AsSb₃Sn₄ in Pm3̄m, No. 221 / DFT (PBEsol) (remark: doubtful: the cell and its end members may not have kept one structure) / ΔE_mix vs. Fm3̄m SnAs and Fm3̄m SnSb 28.43 meV atom⁻¹